a-In-Zn-O (cation ratio In:Zn = 1:2), In atom (neighbours O at 2.10, 2.10, 2.12, 2.23 and 2.24 Å; nearest metal Zn at 2.98 Å; 2.97 Å from the defect) at an O vacancy (charge +2; the missing O was bonded to 2 In and 2 Zn; nearest metals Zn at 2.2 Å, Zn at 2.7 Å, In at 2.8 Å, In at 3.0 Å and Zn at 3.1 Å) by r2SCAN (remark: not checked against measurements; a learned potential made the glass; without the cell's charged background, about 0.2 eV higher per unit of positive charge; with the core hole its sign may differ) => In 1s binding energy shift in the initial-state approximation, relative to the In mean in the pristine film 0.22 eV, In 1s BE shift (initial state only, same atom, defective minus pristine) 0.34 eV
amorphous indium gallium zinc oxide with an atomic ratio of In:Ga:Zn = 10:1:1, In atom (bonded to 5 O; 3.48 Å from the defect) at an O vacancy holding one H (charge -1; as H on metal; the missing O was bonded to 3 In and 1 Zn; nearest metals In at 2.1 Å, In at 2.1 Å, Zn at 2.2 Å, In at 2.6 Å and Zn at 3.7 Å) by r2SCAN (remark: not checked against measurements; a learned potential made the glass; it may ionize in a larger cell; metals trap two of the electrons, and in HSE06 such forms are almost never as stable as charge +1; without the cell's charged background, about 0.2 eV higher per unit of positive charge; with the core hole its sign may differ) => In 1s binding energy shift in the initial-state approximation, relative to the In mean in the pristine film -0.02 eV, In 1s BE shift (initial state only, same atom, defective minus pristine) 0.00 eV
a-In-Zn-O (cation ratio In:Zn = 2:1), In atom (bonded to 6 O; 3.68 Å from the defect) at an O vacancy with one H 3.8 Å away (charge -1; as H on metal; the missing O was bonded to 3 In and 1 Zn; the metals nearest to the vacant site are Zn at 1.8 Å, In at 1.8 Å, In at 2.2 Å, Zn at 2.9 Å and In at 3.2 Å) by r2SCAN (remark: not checked against measurements; a learned potential made the glass; it may ionize in a larger cell; metals trap two of the electrons, and in HSE06 such forms are almost never as stable as charge +1; without the cell's charged background, about 0.2 eV higher per unit of positive charge; with the core hole its sign may differ) => In 1s binding energy shift in the initial-state approximation, relative to the In mean in the pristine film 0.00 eV, In 1s BE shift (initial state only, same atom, defective minus pristine) 0.04 eV
a-In-Ga-O (cation ratio In:Ga = 2:1), In atom (bonded to 5 O and 1 H; to 6 O without the defect; 2.00 Å from the defect) at interstitial H (charge -1; as H on metal; nearest metals In at 2.0 Å, In at 2.0 Å, Ga at 3.0 Å, Ga at 3.2 Å and In at 3.5 Å) by r2SCAN (remark: not checked against measurements; a learned potential made the glass; usually not the lowest form at this charge; includes a lasting rearrangement of the glass; without the cell's charged background, about 0.2 eV higher per unit of positive charge; with the core hole its sign may differ) => In 1s binding energy shift in the initial-state approximation, relative to the In mean in the pristine film 0.00 eV, In 1s BE shift (initial state only, same atom, defective minus pristine) 0.14 eV
a-In-Ga-O (cation ratio In:Ga = 1:1), In atom (bonded to 5 O; to 6 O without the defect; 3.44 Å from the defect) at an O vacancy with one H 3.4 Å away (charge -1; as H on metal; the missing O was bonded to 3 In and 1 Ga; the metals nearest to the vacant site are In at 1.5 Å, In at 2.0 Å, Ga at 2.2 Å, In at 3.3 Å and Ga at 3.6 Å) by r2SCAN (remark: not checked against measurements; a learned potential made the glass; metals trap two of the electrons, and in HSE06 such forms are almost never as stable as charge +1; without the cell's charged background, about 0.2 eV higher per unit of positive charge; with the core hole its sign may differ) => In 1s binding energy shift in the initial-state approximation, relative to the In mean in the pristine film 0.35 eV, In 1s BE shift (initial state only, same atom, defective minus pristine) 0.14 eV
amorphous indium gallium zinc oxide with an atomic ratio of In:Ga:Zn = 1:4:1, In atom (with a share of the trapped electrons; neighbours O at 2.19 and 2.22 Å; nearest metal Ga at 3.28 Å; 2.49 Å from the defect) at an O vacancy holding one H (charge -1; as H on metal; the missing O was bonded to 1 In and 2 Ga; nearest metals Ga at 1.8 Å, Ga at 2.0 Å, In at 2.5 Å, Zn at 3.3 Å and Ga at 3.4 Å) by r2SCAN (remark: not checked against measurements; a learned potential made the glass; it may ionize in a larger cell; metals trap two of the electrons, and in HSE06 such forms are almost never as stable as charge +1; without the cell's charged background, about 0.2 eV higher per unit of positive charge; with the core hole its sign may differ) => In 1s binding energy shift in the initial-state approximation, relative to the In mean in the pristine film -0.39 eV, In 1s BE shift (initial state only, same atom, defective minus pristine) -0.54 eV
a-In-Zn-O (cation ratio In:Zn = 5:1), In atom (bonded to 6 O; 3.07 Å from the defect) at an O vacancy holding two H (charge 0; as two H on metals; the missing O was bonded to 3 In; nearest metals In at 1.8 Å, In at 2.3 Å, In at 2.4 Å, In at 3.1 Å and In at 3.3 Å) by r2SCAN (remark: not checked against measurements; a learned potential made the glass; with the core hole its sign may differ) => In 1s binding energy shift in the initial-state approximation, relative to the In mean in the pristine film -0.02 eV, In 1s BE shift (initial state only, same atom, defective minus pristine) 0.03 eV
amorphous In-Ga oxide (In:Ga = 3:1), In atom (bonded to 6 O; 3.14 Å from the defect) at interstitial H (charge -1; as H on metal; nearest metals In at 1.8 Å, In at 1.9 Å, Ga at 2.8 Å, In at 3.1 Å and In at 3.4 Å) by r2SCAN (remark: not checked against measurements; a learned potential made the glass; usually not the lowest form at this charge; without the cell's charged background, about 0.2 eV higher per unit of positive charge; with the core hole its sign may differ) => In 1s binding energy shift in the initial-state approximation, relative to the In mean in the pristine film -0.36 eV, In 1s BE shift (initial state only, same atom, defective minus pristine) -0.04 eV